* CaLaNi4 in F-43m: DFT (r2SCAN) bulk modulus 104 GPa
* Nd5NSe4 in C2/m, (101) surface: DFT (r2SCAN) work function 2.50 eV
* Hf$_{4}$AsN$_{4}$Te in No. 51: DFT (r2SCAN) bulk modulus 156 GPa
* BaReO3 in P63/mmc: DFT (r2SCAN) volume 13.6 Å³ per atom
* cubic lutetium digermanate: DFT (r2SCAN) density 8.53 g/cm³, energy above competing phases -41 meV/atom, cohesive energy 6.14 eV/atom
* InGa$_{4}$N$_{5}$ in No. 82: TASK calculated excess of the least direct gap over the band gap in TASK 0.00 eV
* rock-salt ScC in Fm-3m: DFT (r2SCAN) net magnetic moment 0.00 μB per atom
* Sb$_{4}$TeSe$_{5}$ in No. 14: r2SCAN+rVV10 calculated band gap 0.99 eV
* Ti$_{3}$Re$_{23}$Si$_{3}$ in No. 8: DFT (r2SCAN) volume 14.7 Å³ per atom
* inverse spinel nickel(II) aluminate (110) surface in No. 74: DFT (r2SCAN) surface energy 1.76 J/m²
* LiCuGaAlS4 in P2221: hybrid DFT (HSE06) calculated least direct gap 3.20 eV
* PbCu16Be7Ge7SiSe32 in P-42m: hybrid DFT (HSE06) calculated band gap 0.95 eV
* P2O3 in P21/c: hybrid DFT (HSE06) calculated least direct gap 5.19 eV
* Ti$_{15}$SiO$_{32}$ in No. 119: r2SCAN+U net magnetic moment 0.00 μB per atom
* orthorhombic dimanganese boride (112) surface in No. 70: DFT (r2SCAN) work function 4.18 eV
* PdCu$_{5}$Sb$_{3}$ in No. 59: DFT (r2SCAN) volume 16.5 Å³ per atom
* LiReO$_{4}$ (lithium rhenate(VII)) in No. 63: hybrid DFT (HSE06) calculated band gap 5.54 eV
* GaAlO$_{3}$ in No. 155: DFT (r2SCAN) shear modulus 129 GPa, Young's modulus 330 GPa
* Zr$_{9}$S$_{2}$ in No. 141: DFT (r2SCAN) net magnetic moment 0.00 μB per atom
* GeSb$_{7}$ in No. 6: DFT (r2SCAN) formation energy 0.05 eV per atom
* PbAl$_{2}$O$_{4}$ (lead aluminate) in No. 33: DFT (r2SCAN) net magnetic moment 0.00 μB per atom
* YSiTe$_{3}$ in No. 2: r2SCAN+rVV10 energy of a vacancy of Te in a face 1.92 eV
* LuY$_{4}$Co$_{4}$Al$_{3}$ in No. 26: DFT (r2SCAN) density 6.05 g/cm³, energy above competing phases 87 meV/atom, cohesive energy 4.45 eV/atom, states at Fermi level 0.60 per eV per atom
* Zr2Si in I4/mcm, (312) surface: r2SCAN+rVV10 surface energy 2.35 J/m²